crystal	space group	system	theory	remark	result
YAl3N4	Cm	Pd dopant on an Al site, ordered alloy, Wyckoff position 2a, coordinated by 4 N at an average distance of 1.95 Å	r2SCAN	the spin is unsure	local moment on the Pd atom (charge 0, in its PAW sphere) 0.41 μB; local moment on the Pd atom (charge -2, in its PAW sphere) 0.47 μB
Ga-Zn-O in the amorphous phase (Ga:Zn at. ratio 2:1)	-	Ga atom (bonded to 4 O; 2.80 Å from the defect) at interstitial H (charge +1; as a hydroxyl; nearest metals Zn at 2.4 Å, Ga at 2.5 Å, Ga at 2.8 Å, Ga at 2.8 Å and Ga at 2.9 Å)	LAK on r2SCAN geometries	such values missed their lab check; a learned potential made the glass; includes a lasting rearrangement of the glass	quadrupole coupling C_Q of ⁷¹Ga 17.5 MHz
AlN	-	defect pair of a Hf dopant on an Al site and a B dopant on an Al site, charge -1, atom: Hf with 4 N at 2.02 to 2.16 Å and 1 B at 2.35 Å, part of the defect	r2SCAN ΔSCF	such values missed their lab check, which had only other elements; the ground state's spin is unsure; the frozen core may make Hf's shifts 10 to 20% too large	core-level Hf 4f binding-energy shift (relative to Hf on Al's site at charge +1) -1.86 eV; initial-state part of the Hf 4f shift (relative to Hf on Al's site at charge +1) -1.69 eV; final-state (screening) part of the Hf 4f shift (relative to Hf on Al's site at charge +1) -0.17 eV
hexagonal La2O3, clean (0001) surface	-	ordered monolayer of C6H6O (R-OH → RO* + H*, R = phenyl, H* on a surface anion), 4.99 molecules/nm², 2 per cell	BEEF-vdW on rev-vdW-DF2 geometries	this kind of calculation missed its lab check; such changes were mostly too negative; includes a rearrangement of the surface	change in work function on coating (the step in the vacuum level, with no band bending) -0.18 eV
bare α-Al2O3(1-102) slab	-	ordered monolayer of the sulfonic acid C8H18O3S (R-SO3H → RSO3* + H*, R = octyl, H* on a surface anion), 4.11 molecules/nm², 1 per cell	BEEF-vdW on rev-vdW-DF2 geometries	not checked against measurements	reaction energy per molecule (from the uncoated surface and the gas, negative if favourable) -3.48 eV
the reaction AlH(CH3)2* → AlH(CH3)* + CH3* on Al-terminated RuAl(100) precovered with 1.9 PF3 per nm²	-	1.07 nm² cell	RPBE//rev-vdW-DF2	this method puts whole depositions too far uphill; it may split as it lands	reaction energy (each species adsorbed separately) 0.30 eV
pristine cobalt (0001) substrate	-	C atom (bonded to H and 2 C; one of 5 alike) of intact adsorbed MgCp2, at a coverage of 1.19/nm²	RPBE ΔSCF on r2SCAN+rVV10 geometries	not checked against measurements; partly dissociated, with a bond stretched by over 18%; at best metastable, as a reacted form is lower	core-level C 1s binding-energy shift (relative to C bonded to H, 2 C and Mg in gaseous MgCp2, after adding the adsorbate-free surface's work function) -0.95 eV
reaction Ni(CH2CHCH2)2* → Ni(CH2CHCH2)* + CH2CHCH2* on Ni/Si-terminated NiSi(111) precovered with 2.6 N(CH3)2 per nm²	-	slab area 1.16 × 10⁻¹⁴ cm² per cell	harmonic transition-state theory on rev-vdW-DF2	this method missed its lab check on clean surfaces' barriers; the layer rearranges into a higher form than its reference, and a lower one may exist; no saddle was found on the path; may be too fast, as any rise to the separated fragments isn't counted	log10 of the forward rate constant in s⁻¹ (200 °C) 8.8; log10 of the forward rate constant in s⁻¹ (300 °C) 9.5; log10 of the forward rate constant in s⁻¹ (400 °C) 10.0
surface reaction CCHCHCCO_ads → CCHCHC_ads + CO_ads over Pt(111)	-	-	optB88-vdW//rev-vdW-DF2	the same calculation in rev-vdW-DF2 missed its lab check	activation barrier from the adsorbed reactant 0.93 eV
(2×1)-reconstructed silicon (100) surface with one fluorine atom bonded to each dimer atom	-	one impact of a neutral 75 eV Ar atom, normal incidence, b = 1.31 Å and 0.63 Å to Si atoms at 2.5 Å and 3.9 Å below the top respectively, Ts = 0 K, depth counted from the highest atom of the host, positive below	r2SCAN molecular dynamics	one trajectory, not a mean	distance from the projectile to its nearest atom (at 550.6 fs) 2.83 Å
thermal ALD of MoSi2 on Mo/Si-terminated tetragonal MoSi2(110) from Mo(N(CH3)2)4, then SiH2I2	-	doses: 10 Pa for 2 s then 100 Pa for 10 s, with 5 s purges	a mean-field microkinetic model on optB88-vdW//rev-vdW-DF2 (worse than guessing on published processes)	this model missed its lab check; growth from the precursor alone may be false; the model has no sink for the precursor's carbon, so any that stays limits growth; some by-products' volatility is assumed; saturation is unsure, as dense layers rebuild the surface; unlimited, CVD-like growth from an endless supply of gas, with solid C favoured; the precursor alone deposits more if its residues can form a compound; not yet steady	net Mo growth per cycle (300 °C) 0.60 atoms/nm²; net Si growth per cycle (300 °C) 1.2 atoms/nm²
CH3CH(CH3)OH* → CH3CH(CH3)O* + H* on Mo(110) precovered with 5.3 I/nm²	-	slab area 1.12 × 10⁻¹⁴ cm² per cell	harmonic transition-state theory on r2SCAN+rVV10//rev-vdW-DF2	the same calculation in rev-vdW-DF2 missed its lab check on clean surfaces' barriers; may be too fast, as any rise to the separated fragments isn't counted	log10 of the forward rate constant in s⁻¹ (200 °C) 9.0; log10 of the forward rate constant in s⁻¹ (300 °C) 9.7; log10 of the forward rate constant in s⁻¹ (400 °C) 10.1